Compound, Symmetry, Case, Functional, Result, experiment
K₂MgS₂, Ibam, temperature: 300, r²SCAN, lattice thermal conductivity along c at 300 K by the Boltzmann equation in r2SCAN 2.25 W/(m K), -
IrSiSe, P2₁/c, "temperature: 300, grain: 20", r²SCAN, lattice thermal conductivity along c at 300 K by the Boltzmann equation in r2SCAN 24.86 W/(m K), -
InSiAsO₆, P312, temperature: 300, r²SCAN, lattice thermal conductivity along c at 300 K by the Boltzmann equation in r2SCAN 17.69 W/(m K), -
CuCdAuSiTe₄, I4̄, temperature: 300, r2SCAN+rVV10, lattice thermal conductivity along c at 300 K by the Boltzmann equation in r2SCAN 0.64 W/(m K), -
Cd₂SbAs, P2₁/c, temperature: 300, r2SCAN+rVV10, lattice thermal conductivity along c at 300 K by the Boltzmann equation in r2SCAN 0.80 W/(m K), -
CuMgHg₂GaTe₅, C2, temperature: 300, r²SCAN, lattice thermal conductivity along c at 300 K by the Boltzmann equation in r2SCAN 0.85 W/(m K), -
BeGaBO₄, R3, temperature: 300, r²SCAN, lattice thermal conductivity along c at 300 K by the Boltzmann equation in r2SCAN 27.13 W/(m K); ratio of the lattice thermal conductivity to the linear expansion at 300 K in r2SCAN 8.64 MW/m, -
Re₂SeS₃, P1̄, temperature: 300, r2SCAN+rVV10, lattice thermal conductivity along c at 300 K by the Boltzmann equation in r2SCAN 8.68 W/(m K), -
CuAu₂TaTe₄, P4̄2m, temperature: 300, r²SCAN, lattice thermal conductivity along c at 300 K by the Boltzmann equation in r2SCAN 2.34 W/(m K), -
Cs2Pb2O3, I213, temperature: 300, r²SCAN, lattice thermal conductivity along c at 300 K by the Boltzmann equation in r2SCAN 0.79 W/(m K), -
KBaHfTaO6, F-43m, "temperature: 300, grain: 20", r²SCAN, lattice thermal conductivity along c at 300 K by the Boltzmann equation in r2SCAN 9.48 W/(m K), -
BN, F4̄3m, "temperature: 300, grain: 20", r2SCAN+rVV10, lattice thermal conductivity along c at 300 K by the Boltzmann equation in r2SCAN 867.82 W/(m K), "thermal conductivity 749 W/(m K) (cubic, 300 K)"